DFT results

crystal  system  theory  remark  result
yttrium aluminum garnet (Y3Al5O12)  potassium replacing yttrium  DFT-HSE06  -  emission bandwidth at 300 K for electron capture by a center of charge -1 0.74 eV
single H atom on IrAl(110) (Al/Ir termination) with 2.9 preadsorbed CH2CHCH2 per nm²  lateral cell area: 1.02 nm²  optB88-vdW//rev-vdW-DF2  the same calculation in rev-vdW-DF2 missed its lab check on clean surfaces  ΔE_form, H2(g) reference -0.62 eV; weakening of adsorption relative to the clean surface (positive if weaker) -0.05 eV